Crystal	Symmetry	Theory	Electron effective mass [m_e]
Cd5HgS6	Cm	GLLB-SC	0.14
W₄SSe₇	P3m1, trigonal	PBE+D3(BJ)	0.50